compound & space group & observed & method & shear modulus [GPa] & Young's modulus [GPa] & Poisson ratio & density [g/cm³] & hydrostatic bulk modulus [GPa] & universal anisotropy index \\
\hline
barium strontium telluride BaSr$_{5}$Te$_{6}$ & C2/m & - & r2SCAN+rVV10 & 22.2 & 55.3 & 0.24 & 4.88 & 35.8 & 1.1 \\
TiCr$_{5}$Ga$_{2}$ intermetallic & P-4m2 & - & r2SCAN & 74.8 & 178 & 0.19 & 6.44 & 96.0 & 0.04 \\
Ni$_{2}$CuAl$_{3}$ intermetallic & P4/mmm & - & r2SCAN & 77.4 & 200 & 0.30 & 5.99 & 163 & 2.2 \\
NaSnP & P63mc & - & r2SCAN+rVV10 & 22.9 & 56.7 & 0.24 & 3.80 & 33.8 & 0.89 \\
Zr4GaC2S & P-6m2 & - & r2SCAN & 108 & 262 & 0.21 & 6.26 & 150 & 0.02 \\
C₈H₇CoNO₅ & P1̄, #2 & - & r2SCAN+rVV10 & 14.5 & 37.8 & 0.30 & 2.11 & 23.2 & 7.0 \\
La$_{10}$In$_{3}$Sn$_{3}$ intermetallic & P-62m & - & r2SCAN & 22.0 & 56.4 & 0.28 & 6.21 & 41.6 & 0.20 \\
LaCuGa$_{6}$ intermetallic & P4/mmm & - & r2SCAN & 45.9 & 116 & 0.27 & 6.96 & 82.9 & 0.28 \\
Mo$_{3}$Ti$_{3}$Ge$_{2}$Si & P-62m & - & r2SCAN & 81.2 & 212 & 0.31 & 7.24 & 184 & 0.04 \\
calcium yttrium rhodium germanide CaYRh$_{4}$Ge$_{4}$ & P4/mmm & - & r2SCAN & 67.3 & 172 & 0.28 & 7.83 & 128 & 0.17 \\
hafnium nickel phosphide Hf$_{2}$NiP$_{2}$ & P6$_{3}$/mmc & - & r2SCAN & 94.4 & 241 & 0.27 & 10.2 & 174 & 0.29 \\
vanadium antimonide V$_{5}$Sb & Cmmm & - & r2SCAN & 75.6 & 194 & 0.28 & 7.19 & 148 & 0.17 \\
NdPt intermetallic & Pnma & - & r2SCAN & 31.5 & 85.6 & 0.36 & 11.7 & 100 & 0.34 \\
YbRhAl intermetallic & Pnma & - & r2SCAN & 36.1 & 96.7 & 0.34 & 8.98 & 101 & 0.34 \\
CaZn4Ga3 & P4/mmm & - & r2SCAN & 29.3 & 76.8 & 0.31 & 5.83 & 67.7 & 0.43 \\
Ti$_{2}$Co$_{4}$Ga$_{3}$ intermetallic & P-3m1 & - & r2SCAN & 65.3 & 172 & 0.32 & 7.79 & 156 & 2.9 \\
Sc$_{2}$Rh$_{4}$ZnSn intermetallic & R-3m & - & r2SCAN & 83.4 & 215 & 0.29 & 9.16 & 172 & 0.08 \\
SrAu intermetallic & Cmcm & - & r2SCAN & 19.1 & 50.0 & 0.31 & 8.02 & 42.8 & 0.18 \\
La4Y3ScSe8 & R-3m & - & r2SCAN+rVV10 & 36.8 & 95.8 & 0.30 & 6.14 & 80.7 & 3.7 \\
Ru2SnP & Pmmn & - & r2SCAN & 75.4 & 199 & 0.32 & 9.05 & 180 & 1.2 \\
vanadium molybdenum silicide V$_{2}$MoSi$_{6}$ & C222 & - & r2SCAN & 166 & 389 & 0.17 & 5.28 & 196 & 0.03 \\
Mg$_{4}$RhAu intermetallic & C2/m & - & r2SCAN & 36.7 & 93.2 & 0.27 & 6.17 & 63.7 & 3.1 \\
palladium platinum antimonide Pd$_{3}$Pt$_{4}$Sb & I4/mmm & - & r2SCAN & 41.2 & 116 & 0.41 & 16.1 & 210 & 1.5 \\
barium niobium oxide BaNb$_{2}$O$_{6}$ & P-31m & BaNb2O6 (phase not stated): density = 5.44 g/cm³ & r2SCAN & 35.5 & 94.6 & 0.33 & 4.95 & 80.3 & 2.3 \\
MgHgCd2S4 & I-42m & - & r2SCAN+rVV10 & 16.4 & 45.2 & 0.38 & 4.90 & 62.0 & 1.4 \\
tantalum rhodium sulfide Ta$_{2}$RhS$_{6}$ & C2/m & - & r2SCAN+rVV10 & 30.9 & 76.9 & 0.25 & 6.31 & 35.5 & 4.7 \\
CrS$_{2}$O$_{8}$ & P1 & - & r2SCAN+U & 25.4 & 64.4 & 0.27 & 2.88 & 46.2 & 0.75 \\
YSc$_{2}$Al$_{3}$ intermetallic & P4/mmm & - & r2SCAN & 44.1 & 111 & 0.25 & 3.50 & 75.1 & 4.7 \\
MoWTeSe$_{3}$ & P3m1 & - & r2SCAN+rVV10 & 35.4 & 85.4 & 0.21 & 8.17 & 38.0 & 3.6 \\
Fe₄DySi₂ & Pnnm, no. 58 & - & r2SCAN & 76.1 & 193 & 0.27 & 7.40 & 136 & 0.75 \\
Ti$_{6}$AuAl$_{5}$ intermetallic & P2/m & - & r2SCAN & 76.8 & 190 & 0.24 & 5.28 & 122 & 0.93 \\
calcium arsenide CaAs & P-62m & - & r2SCAN+rVV10 & 33.3 & 82.2 & 0.24 & 3.67 & 51.8 & 0.08 \\